| formula | symmetry | functional | result |
|---|---|---|---|
| TlRuO3 | Fd-3m | r2SCAN | largest atomic moment 1.04 μB; magnetisation 0.00 T; size of the spin polarisation at Fermi level 0.00 %; lead of parallel spins over the best other order -67 meV per magnetic atom |
| GaMn6SiC2 | Fm-3m | r2SCAN | formation energy -0.12 eV per atom |